First-principles data

At the r²SCAN level, α-Ti3Au [Pm-3m] shows a formation energy of -0.27 eV per atom.
At the MACE-MPA-0 (machine-learned potential) level, tetragonal Mn2Pd5Cu [I4/mmm] shows a formation energy of -0.25 eV per atom.
At the GGA-PBEsol level, tetragonal ordered PbCdSe0.5Te1.5 [I4/mmm] shows a formation energy of -0.31 eV per atom.
At the rSCAN level, YSc6InN8 [C2/m] shows a formation energy of -1.87 eV per atom.
At the LDA level, orthorhombic Mg4Pd3Cu [Cmcm] (remark: doubtful: it includes the strain energy of another functional's geometry) shows a formation energy of -0.57 eV per atom.
At the GGA-PBEsol level, monoclinic Mo4Ru5Ag [C2/m] shows a formation energy of 0.14 eV per atom.
According to GGA-PBEsol, rhombohedral Al7P5As2 [R3m] has a formation energy of -0.53 eV per atom.
According to r²SCAN, Mg4Zn4Se7Te [P3m1] has a formation energy of -1.07 eV per atom.